With LDA, we obtain for potassium magnesium carbonate [R-3m] a calculated band gap of 4.00 eV.